## GeSb2Se2Te2, neutral Ge-on-Sb antisite (next to 6 Te) in a sheet, 28-atom cell
RPBE results
net spin moment of the cell: 1 μB
largest spin moment on one atom: 0.125 μB

## trigonal TiSnS$_4$ (titanium tin sulfide) (P$\bar{3}$m1), substitutional bromine on the sulfur site (Br$_\text{S}$) (next to 3 Ti), under -1.2% of biaxial strain in the (0001) plane, 1 in 16
r²SCANh results
remark: doubtful
net spin moment of the cell: 0.500 μB
largest spin moment on one atom: 0.125 μB

## monoclinic InTlP$_2$S$_7$ (C2), substitutional germanium on the phosphorus site (Ge$_\text{P}$), 1 in 6
r2SCAN meta-GGA results
remark: doubtful: the moment doesn't fit the electron count, so bands are partly filled on this k-mesh
net spin moment of the cell: 0.666 μB
largest spin moment on one atom: 0.187 μB

## Ga2Al2PAs3 (P3m1), Te substituting for As (next to 3 Al and 1 Ga), 16.7% Te
DFT-LDA results
remark: doubtful
net spin moment of the cell: 0.000 μB
largest spin moment on one atom: 0.000 μB

## monoclinic Si$_4$CGe$_3$ (Pm), substitutional sulfur on the carbon site (S$_\text{C}$) (site 2 of 2), 1 in 4
GGA-PBE results
remark: doubtful
net spin moment of the cell: 0.384 μB
largest spin moment on one atom: 0.024 μB

## hexagonal InGaTe$_2$ (indium gallium telluride) (P$\bar{6}$m2), substitutional phosphorus on the tellurium site (P$_\text{Te}$) (next to 3 Ga), 1 in 16
vdW-DF-cx results
remark: doubtful: the moment doesn't fit the electron count, so bands are partly filled on this k-mesh
net spin moment of the cell: 0.522 μB
largest spin moment on one atom: 0.058 μB

## MoTe$_2$ (molybdenum telluride), substitutional antimony on the tellurium site (Sb$_\text{Te}$) in a sheet, 12.5% Sb
DFT-LDA results
remark: doubtful: the moment doesn't fit the electron count, so bands are partly filled on this k-mesh
net spin moment of the cell: 0.750 μB
largest spin moment on one atom: 0.124 μB

## graphite (C) (P63/mmc), P substituting for C (site 1 of 2), 1 in 48
r2SCAN meta-GGA results
remark: doubtful
net spin moment of the cell: 0.265 μB
largest spin moment on one atom: 0.018 μB

## trigonal ScAlN$_2$ (scandium aluminum nitride) (P3m1), substitutional germanium on the nitrogen site (Ge$_\text{N}$) (next to 3 Al and 1 Sc), 1 in 18
GGA-PBEsol results
net spin moment of the cell: 1 μB
largest spin moment on one atom: 0.182 μB

## spinel Co$_3$O$_4$, neutral hydrogen interstitial (H$_\text{i}$), 28-atom cell
GGA-PBEsol results
remark: doubtful
net spin moment of the cell: 0.992 μB
largest spin moment on one atom: 1.995 μB

## monoclinic Y$_3$GaAlN$_5$ (yttrium gallium aluminum nitride) (Cm), neutral yttrium-site vacancy (V$_\text{Y}$) (site 1 of 3), 30-atom cell
vdW-DF-cx results
remark: doubtful: the moment doesn't fit the electron count, so bands are partly filled on this k-mesh
net spin moment of the cell: 1.632 μB
largest spin moment on one atom: 0.215 μB

## rhombohedral LaYAl$_2$O$_6$ (lanthanum yttrium aluminum oxide) (R32), substitutional barium on the lanthanum site (Ba$_\text{La}$), 1 in 4
AM05 results
remark: doubtful: a missing or small moment may come from starting with too little spin, or none
net spin moment of the cell: 0.000 μB
largest spin moment on one atom: 0.000 μB

## trigonal CdTe (cadmium telluride) (P3m1), neutral cadmium-site vacancy (V$_\text{Cd}$), 36-atom cell
PBE0 results
remark: doubtful
net spin moment of the cell: 2 μB

## zinc blende AlSb, neutral antimony-site vacancy (V$_\text{Sb}$), 32-atom cell
HSE06+D3(BJ) results
remark: doubtful
net spin moment of the cell: 1 μB

## InGaAl2P4 (P3m1), Si substituting for P (next to 4 Al), 25% Si
GGA-PBE results
remark: doubtful
net spin moment of the cell: 0.306 μB
largest spin moment on one atom: 0.104 μB

## rhombohedral ScAlIn$_2$O$_6$ (scandium aluminum indium oxide) (R3), substitutional zinc on the aluminum site (Zn$_\text{Al}$), 1 in 4
GGA-PBE results
remark: doubtful: a missing or small moment may come from starting with too little spin, or none
net spin moment of the cell: 0.000 μB
largest spin moment on one atom: 0.000 μB